ordered Sn0.8Ge0.2Te in C2/m, no. 12, neutral Sn-on-Te antisite (Sn_Te) (site 2 of 3), 30-atom host supercell by DFT (r2SCAN) (remark: doubtful: the cells may differ in a second way, such as a distortion that only some of them made, so their differences needn't come from the stated change) → largest shift of a host atom 0.224 Å
Cd6S5Se in Cm, no. 8, neutral S interstitial (S_i), 24-atom host supercell by DFT (r2SCAN) → largest shift of a host atom 1.206 Å
FeZr2Si2 in C2/m, no. 12, neutral C interstitial (C_i), 30-atom host supercell by DFT (r2SCAN) → largest shift of a host atom 0.228 Å
CuIrLa2Mg4 in Amm2, no. 38, neutral Ir interstitial (Ir_i), 24-atom host supercell by DFT (r2SCAN) → largest shift of a host atom 3.616 Å
HfCs2BrI5 in I4mm, no. 107, neutral Hf interstitial (Hf_i), 36-atom host supercell by DFT-PBEsol → largest shift of a host atom 0.749 Å
TiZrBa2O6 in Fm-3m, no. 225, neutral F interstitial (F_i), 30-atom host supercell by DFT (r2SCAN) → largest shift of a host atom 1.053 Å
RuLa2Si in R3m, no. 160, neutral B interstitial (B_i), 28-atom host supercell by DFT (r2SCAN) → largest shift of a host atom 1.660 Å
hafnium germanate in C2/c, no. 15, neutral O interstitial (O_i), 24-atom host supercell by DFT (r2SCAN) → largest shift of a host atom 0.880 Å
cubic potassium tantalate, neutral O interstitial (O_i), 40-atom host supercell by DFT (r2SCAN) → largest shift of a host atom 0.709 Å
Mg6IrBi2 in P31m, neutral Mg vacancy (8-fold site), 27-atom cell by DFT-PBEsol → largest shift of a host atom 0.650 Å
ordered In0.5Ga0.5S in I4/mcm, no. 140, neutral S interstitial (S_i), 32-atom host supercell by DFT (r2SCAN) → largest shift of a host atom 0.991 Å
Pd4Pt4Fe in I4/mmm, no. 139, neutral C interstitial (C_i), 27-atom host supercell by DFT-PBEsol → largest shift of a host atom 0.068 Å
RhAsP in P1, no. 1, neutral H interstitial (H_i), 36-atom host supercell by DFT (r2SCAN) → largest shift of a host atom 0.170 Å
Ru5Sc6Ge in Immm, no. 71, neutral Ge-on-Ru antisite (Ge_Ru) (site 3 of 3), 24-atom host supercell by DFT (r2SCAN) → largest shift of a host atom 0.150 Å
Al2Se5 in C2/m, no. 12, neutral Se interstitial (Se_i), 35-atom host supercell by r²SCAN+D3(BJ) → largest shift of a host atom 0.644 Å
CrK3H6 in Fm-3m, no. 225, neutral Cr interstitial (Cr_i), 40-atom host supercell by DFT (r2SCAN) → largest shift of a host atom 1.014 Å
Ni3InSnSe2 in R-3m, neutral Sn-on-Ni antisite, 28-atom cell by DFT (r2SCAN) → largest shift of a host atom 0.327 Å
SnTi2Ba3O9 in Cmm2, no. 35, neutral O interstitial (O_i), 30-atom host supercell by DFT (r2SCAN) → largest shift of a host atom 0.698 Å
CdK2CsF5 in Immm, no. 71, neutral K interstitial (K_i), 36-atom host supercell by DFT (r2SCAN) → largest shift of a host atom 1.308 Å
ZnN6 in P1, no. 1, neutral Ag interstitial (Ag_i), 28-atom host supercell by DFT (r2SCAN) → largest shift of a host atom 0.520 Å
BiZr in P2_13, no. 198, neutral C interstitial (C_i), 32-atom host supercell by DFT (r2SCAN) → largest shift of a host atom 0.121 Å
Al4CoIr2 in R-3m, no. 166, neutral Al interstitial (Al_i), 28-atom host supercell by DFT (r2SCAN) → largest shift of a host atom 0.188 Å
GaFe4Ge3 in R3, no. 146, neutral B interstitial (B_i), 32-atom host supercell by DFT-PBEsol → largest shift of a host atom 0.274 Å
AuCa2Sr in P4mm, no. 99, neutral Au-on-Ca antisite (Au_Ca) (next to 4 Au, 8 Ca and 1 Sr), 32-atom host supercell by DFT-PBEsol (remark: doubtful: a reported test of magnetic order or of stability may not show what is said of it) → largest shift of a host atom 1.679 Å
GdBaCl5 in C2/c, no. 15, neutral Gd interstitial (Gd_i), 28-atom host supercell by DFT-PBEsol → largest shift of a host atom 1.466 Å
WMnGa2O8 in Cmmm, no. 65, neutral O interstitial (O_i), 24-atom host supercell by DFT (r2SCAN) → largest shift of a host atom 0.784 Å
barium stannate in R-3, no. 148, neutral O vacancy (V_O), 40-atom host supercell by DFT (r2SCAN) → largest shift of a host atom 0.511 Å
Ru2CuO6 in P42/mnm, neutral H interstitial, 36-atom cell by DFT (r2SCAN) → largest shift of a host atom 0.256 Å
Al2Pd8Hf in Immm, no. 71, neutral Hf interstitial (Hf_i), 33-atom host supercell by DFT (r2SCAN) → largest shift of a host atom 0.156 Å
Mg3Y3RhAgCu in P3, neutral N interstitial, 27-atom cell by DFT (r2SCAN) → largest shift of a host atom 0.300 Å
Pb2Cd2SSe3 in P1, neutral O interstitial, 32-atom cell by hybrid DFT (HSE06) → largest shift of a host atom 0.587 Å
ZnPb5S5Te in P1, no. 1, neutral H interstitial (H_i), 24-atom host supercell by DFT (r2SCAN) → largest shift of a host atom 0.373 Å